First-principles data

| formula | symmetry | system | functional | result | experiment |
|---|---|---|---|---|---|
| rock-salt YSb | Fm-3m | on the lattice of YBi | DFT-r2SCAN | Poisson's ratio from the Hill-averaged bulk and shear moduli 0.216; longitudinal wave velocity of the polycrystalline aggregate 4.245 km/s; isotropic aggregate V$_{S}$ 2.556 km/s; θ$_{D}$ from the mean sound velocity 266.2 K | - |
| fcc Ni | - | started as Fmmm | MACE-MPA-0 (machine-learned potential) | Poisson's ratio from the Hill-averaged bulk and shear moduli 0.308; longitudinal wave velocity of the polycrystalline aggregate 6.195 km/s; isotropic aggregate V$_{S}$ 3.261 km/s; θ$_{D}$ from the mean sound velocity 489.3 K | Poisson's ratio 0.312 (293 K, unmagnetised, soft), longitudinal speed of sound 5.81 km/s (298 K), transverse speed of sound 2.96 km/s (293 K, isotropic solid), Debye temperature 375 K (fcc, mean value) |
| zinc-blende Si$_{0.5}$Ge$_{0.5}$ | F-43m | - | DFT-PBEsol | Poisson's ratio from the Hill-averaged bulk and shear moduli 0.212; hardness (Vickers, empirical estimate) 8.681 GPa; longitudinal wave velocity of the polycrystalline aggregate 6.324 km/s; isotropic aggregate V$_{S}$ 3.822 km/s; θ$_{D}$ from the mean sound velocity 454.1 K | - |
| Mg$_{3}$Sb | Pm-3m | - | DFT (LDA) | Poisson's ratio from the Hill-averaged bulk and shear moduli 0.318; longitudinal wave velocity of the polycrystalline aggregate 4.424 km/s; isotropic aggregate V$_{S}$ 2.283 km/s; θ$_{D}$ from the mean sound velocity 273.7 K | - |
| L12 LuAl$_{3}$ | - | - | rev-vdW-DF2 | Poisson's ratio from the Hill-averaged bulk and shear moduli 0.184; longitudinal wave velocity of the polycrystalline aggregate 5.340 km/s; isotropic aggregate V$_{S}$ 3.324 km/s; θ$_{D}$ from the mean sound velocity 415.0 K | - |
| half-Heusler LiMgBi | F-43m | - | vdW-DF-cx | Poisson's ratio from the Hill-averaged bulk and shear moduli 0.218; longitudinal wave velocity of the polycrystalline aggregate 3.468 km/s; isotropic aggregate V$_{S}$ 2.082 km/s; θ$_{D}$ from the mean sound velocity 230.1 K | - |
| half-Heusler TiNiSi | - | - | DFT-PBEsol | Poisson's ratio from the Hill-averaged bulk and shear moduli 0.251; longitudinal wave velocity of the polycrystalline aggregate 7.534 km/s; isotropic aggregate V$_{S}$ 4.346 km/s; θ$_{D}$ from the mean sound velocity 596.2 K | - |
| cubic RbPbBr$_{3}$ | - | - | DFT-PBE | Poisson's ratio from the Hill-averaged bulk and shear moduli 0.324; longitudinal wave velocity of the polycrystalline aggregate 2.632 km/s; isotropic aggregate V$_{S}$ 1.343 km/s; θ$_{D}$ from the mean sound velocity 128.2 K | - |
| NaCl-type HfC | - | - | WC | Poisson's ratio from the Hill-averaged bulk and shear moduli 0.201; longitudinal wave velocity of the polycrystalline aggregate 6.307 km/s; isotropic aggregate V$_{S}$ 3.857 km/s; θ$_{D}$ from the mean sound velocity 549.0 K | Poisson's ratio 0.18 (298 K), Debye temperature 549 K (NaCl type, calorimetric) |
| MgW$_{2}$ | Fd-3m | - | DFT-r2SCAN | Poisson's ratio from the Hill-averaged bulk and shear moduli 0.328; longitudinal wave velocity of the polycrystalline aggregate 4.681 km/s; isotropic aggregate V$_{S}$ 2.370 km/s; θ$_{D}$ from the mean sound velocity 301.5 K | - |
| Sr$_{2}$GaTaO$_{6}$ | Fm-3m | - | DFT-PBEsol | Poisson's ratio from the Hill-averaged bulk and shear moduli 0.268; longitudinal wave velocity of the polycrystalline aggregate 6.595 km/s; isotropic aggregate V$_{S}$ 3.715 km/s; θ$_{D}$ from the mean sound velocity 533.5 K | - |
| KLaTi$_{2}$O$_{6}$ | Fm-3m | on the lattice of KLaHf2O6 | LDA+U | Poisson's ratio from the Hill-averaged bulk and shear moduli 0.195; longitudinal wave velocity of the polycrystalline aggregate 6.534 km/s; isotropic aggregate V$_{S}$ 4.022 km/s; θ$_{D}$ from the mean sound velocity 556.5 K | - |